Cd2IP3(010) (C2/c) (13.9 Å thick layer) was studied in optB86b-vdW, where its conduction band minimum below the vacuum level equals 4.5 eV.

A neutral La-on-Ir antisite (site 1 of 3) in La4Ir3Cu (Pmm2) (32-atom cell) was studied in DFT-PBEsol, where its near-Fermi-level density of states (DOS, window half-width ≈ 0.4 eV) equals 0.687 states/eV per atom.